{"compound": "Na3LiCl4", "space_group": "#221", "method": "rSCAN", "remark": "doubtful: it includes the strain energy of another functional's geometry", "energy of mixing from NaCl and LiCl in the Fm-3m structure [meV/atom]": 23.93}
{"compound": "NaLi3Cl4", "space_group": "Pm-3m", "method": "PET-OMat-S (machine-learned potential)", "energy of mixing from NaCl and LiCl in the Fm-3m structure [meV/atom]": 32.20}